Tersoff (force field) predicts that GeSi<sub>13</sub> (#8) (-4.5% (001) biaxial strain) has an energy difference ΔE with respect to the unstrained lattice of 45.09 meV atom⁻¹ and a mean in-plane stress σ<sub>∥</sub> (positive = tensile) of -8.165 GPa.

r2SCAN predicts that AlNaSi (#129) (+1.5% [001] uniaxial strain) (remark: without LO-TO splitting) has a highest Γ-point phonon frequency of 413 cm⁻¹.

PBE predicts that Au<sub>3</sub>Bi<sub>3</sub>In<sub>2</sub>Sn (#156) has a volume of 27.5 Å³/atom.

PBE+D3(BJ) predicts that MoSSe (#186) (+2.4% (0001) biaxial strain) has a lattice strain perpendicular to the (0001) planes of -0.861 %.